Computed values

HSE06 on r²SCAN geometries run on amorphous In-Ga-Zn oxide (In:Ga:Zn = 1:2:1), O atom (bonded to 1 In and 2 Ga; 3.88 Å from the defect) at an O vacancy holding two H (charge 0; as two H on metals; the missing O was bonded to 1 In, 1 Ga and 1 Zn; nearest metals Zn at 1.8 Å, Ga at 2.1 Å, In at 2.6 Å, Ga at 3.1 Å and Ga at 3.2 Å) (remark: such values missed their lab check; a learned potential made the glass) finished: NQCC C_Q for ¹⁷O = 5.52 MHz